Calculated properties

Crystal & Symmetry & System & Method & Work function Φ [eV] & measured \\
\hline
Mg$_{3}$W$_{2}$Al$_{18}$(111) slab & Fd-3m & terminated by 3 Al, with 3 Al and Mg beneath & r²SCAN & 4.43 & - \\
Mo$_{3}$Cr$_{2}$MnB$_{4}$(011) slab & Amm2 & B-terminated, with Mo, Mo, B and Cr beneath & r²SCAN & 4.41 & - \\
YRu$_{3}$B$_{2}$(10-10) slab & P6/mmm & YRu-terminated, with B beneath & r²SCAN & 3.85 & - \\
Co$_{7}$Ga(111) slab & Fm-3m & terminated by 4 Co, with Co$_{3}$Ga beneath & r²SCAN & 5.21 & - \\
HgIn$_{4}$As$_{4}$Se(0001) slab & R3m & Hg-terminated, with Se beneath & r2SCAN+rVV10 & 5.25 & - \\
IrAu$_{4}$Zn$_{5}$(101) slab & P4/mmm & AuZn-terminated, with AuZn and IrZn beneath & r²SCAN & 4.34 & - \\
Mn3Al9Si & P63/mmc & (10-11) surface, ending in Mn over Si, Mn and 2 Al & r²SCAN & 4.12 & - \\
SrAuZn$_{3}$(001) slab & I4mm & terminated by half a plane of Zn, with 2 Zn beneath & r²SCAN & 4.01 & - \\
Nb$_{5}$B$_{6}$(021) slab & Cmmm & terminated by half a plane of Nb, with Nb, Nb and B beneath & r²SCAN & 3.45 & - \\
Nb$_{4}$Co$_{4}$Si$_{7}$(110) slab & I4/mmm & terminated by 2 Si, with Si beneath & r²SCAN & 4.98 & - \\
Zr$_{5}$In$_{2}$C$_{3}$(10-11) slab & R-3m & In-terminated, with Zr, Zr, C, C and Zr beneath & r²SCAN & 3.66 & - \\
CuRhSnS$_{4}$(011) slab & Imma & Sn-terminated, with Cu beneath & r²SCAN & 4.39 & - \\
W$_{3}$P(101) slab & I-42m & terminated by 2 P, with W beneath & r²SCAN & 4.64 & - \\
Zr$_{5}$Sb$_{3}$(010) slab & Pnma & Sb-terminated, with Zr beneath & r²SCAN & 4.05 & - \\
NbCrSi(11-21) slab & P-62m & terminated by 2 Si, with 2 Nb beneath & r²SCAN & 4.56 & - \\
TiCrAs$_{2}$(10-10) slab & P-3m1 & As-terminated, with Ti beneath & r²SCAN & 5.04 & - \\
PrCu3Ru4O12 & Im-3 & (211) surface, ending in O over CuRu (out of PrCuRu2) and O & r²SCAN & 4.90 & - \\
Y$_{3}$AgAu$_{2}$In$_{3}$(0001) slab & P-62m & Au$_{2}$In$_{3}$-terminated, with Y$_{3}$Ag beneath & r²SCAN & 4.35 & - \\
Sr$_{3}$Ir$_{2}$C(111) slab & C2/c & Sr-terminated, with Sr beneath & r²SCAN & 2.29 & - \\
AlB2-type TiB2 & P6/mmm & (10-11) surface, ending in B over Ti & r²SCAN & 4.52 & TiB2 (P6/mmm): work function = 3.95 eV (Richardson constant A = 35 A/cm2/K2, thermionic emission) \\
Cu$_{2}$Cr$_{3}$GeS$_{8}$(10-11) slab & R-3m & terminated by half a plane of Cr, with Cu beneath & r²SCAN & 4.93 & - \\
ErNi4Au & F-43m, No. 216 & (110) surface, outermost layer 2 Ni, subsurface ErNi2Au & r²SCAN & 4.12 & - \\
KV$_{4}$O$_{10}$(021) slab & Cmcm & terminated by O (out of 3 O), with O beneath & r²SCAN & 6.91 & - \\
Ta$_{5}$GeB$_{2}$(101) slab & I4/mcm & Ta-terminated, with Ge beneath & r²SCAN & 3.66 & - \\